Calculated properties

DD-r2SCANH with spin-orbit coupling predicts that cesium dichlorobromide (CsBrCl2) in R-3m, No. 166 has a theoretical energy band gap of 4.92 eV.

HSE06 gives HfSnO3 in R-3, No. 148 a theoretical energy band gap of 3.59 eV.

r2SCAN predicts that Sr2BiTaO6 in Cmc2_1, No. 36 has a theoretical energy band gap of 3.44 eV.

HSE06 predicts that Lu(BF4)F2 in P2_1/m, No. 11 has a theoretical energy band gap of 9.66 eV.

HSE06 predicts that ordered ZnSe0.5S0.5 in P-4m2, No. 115 has a theoretical energy band gap of 2.76 eV.

r2SCAN+rVV10 gives AgGaTe2 in I-42d a theoretical energy band gap of 0.75 eV. Measurements on AgGaTe2 (I-42d) find a band gap of 1.32 eV (chalcopyrite, 300 K).

HSE06 predicts that barium hexaselenohypodiphosphate (Ba2P2Se6) in P2_1/c, No. 14 has a theoretical energy band gap of 3.18 eV.

HSE06 gives AcGaO3 in Pm-3m, No. 221 a theoretical energy band gap of 4.94 eV.